Calculated properties

Q: What does HISS + transition-state theory with a kT/h prefactor give for a Si-centred dangling bond with mixed Si₂Ge back-bonding near SiO2 on Si-strained Si0.5Ge0.5(001) (0.8 Å into the Si0.5Ge0.5 from interface 2, total charge 0, reaction: Si• + HCl → Si-Cl + H) (remark: one path at one site in one model; a route with other bond changes is lower; the released atom ends up bonded, not free; not checked against measurements)?
A: The log10 of the zero-point-corrected forward rate per second (at 125 °C) is 6.3, the log10 of the zero-point-corrected forward rate per second (at 400 °C) is 9.2, the log10 of the zero-point-corrected reverse rate per second (at 125 °C) is -6.0 and the log10 of the zero-point-corrected reverse rate per second (at 400 °C) is 1.9.

Q: What does r²SCAN + transition-state theory with a kT/h prefactor give for a C dangling bond (backed by three Si) near the interface of SiO2 on the polar faces of 4H-SiC (0.8 Å into the 4H-SiC from interface 2, the C face, (000-1), of 4H-SiC against SiO2, total charge 0, reaction: C• + H2S → C-SH + H) (remark: one path at one site in one model; the bonds that change differ from those named; not checked against measurements)?
A: The log10 of the zero-point-corrected forward rate per second (at 125 °C) is -13.7 and the log10 of the zero-point-corrected forward rate per second (at 400 °C) is -2.6.

Task: estimate the HISS + transition-state theory with a kT/h prefactor result for a regular Si-O bond in the near-interface region of SiO2 on the polar surfaces of GaN (1.3 Å into the amorphous SiO2 from interface 1, the Ga face, (0001), of GaN against SiO2, total charge 0, reaction: among the atoms of Si-O + HCl, a step that breaks O-H and forms O-H) (remark: one path at one site in one model; a more direct path may be much lower; not checked against measurements).
Answer: log10 of the zero-point-corrected forward rate per second (at 125 °C) 0.4, log10 of the zero-point-corrected forward rate per second (at 400 °C) 5.7, log10 of the zero-point-corrected reverse rate per second (at 125 °C) -3.0 and log10 of the zero-point-corrected reverse rate per second (at 400 °C) 3.7

Task: estimate the HSE06 + transition-state theory with a kT/h prefactor result for a regular Si–O bond near the SiO2/Si0.75Ge0.25(001) interface, with the Si0.75Ge0.25 strained to Si (0.8 Å into the amorphous SiO2 from interface 1, total charge 0, reaction: Si-O + H2O → Si-OH + H-O) (remark: one path at one site in one model; the bonds that change differ from those named; not checked against measurements).
Answer: log10 of the zero-point-corrected forward rate per second (at 125 °C) -11.9, log10 of the zero-point-corrected forward rate per second (at 400 °C) -1.5, log10 of the zero-point-corrected reverse rate per second (at 125 °C) 7.5 and log10 of the zero-point-corrected reverse rate per second (at 400 °C) 9.9